Calculated properties

Crystal, Symmetry, Functional, Result
orthorhombic BaSrGe4O6, "Amm2, #38", r2SCAN meta-GGA, E_form -2.0 eV atom⁻¹
SnCN2, P63/mmc, r2SCAN meta-GGA, density of states N(E) averaged over approximately EF ± 0.2 eV 0.038 states/eV per atom